DFT results

PBE gives Co3NiAl4 in Im-3m (remark: doubtful: it includes the strain energy of another functional's geometry) an energy relative to the composition-weighted average of NiAl and CoAl in their Pm-3m forms of 15.07 meV per atom.